Calculated properties

Crystal, System, Functional, Remark, Result
[Ir(C2H3N3)(OH)(H2O)4]2+ (solvent: water), "octahedral, singlet, ligand bound by 1 ring N, protonated at ring N; ligand, in any protonation state: 1,2,4-triazole", ωB97M-V/SMD//B3LYP-D4 with 12 explicit outer waters, -, total intrinsic atomic orbital charge on the outer waters 0.51 e
AlN(10-10) with one OH on each surface Al atom and one H on each surface N atom, "surface O atom (bonded to 2 H and Al; donating an H bond to Cl, donating an H bond to O; level with the adsorbate-free surface's top heavy atom) beside intact adsorbed AlCl3, at a coverage of 1.08/nm²", r²SCAN on r²SCAN+rVV10 geometries, "the surface is metastable, as it has a lower form; a bond of the surface opens", "Bader charge of O (ground state) -1.47 e; Bader charge of O (with the core hole, counting its charge) -0.93 e"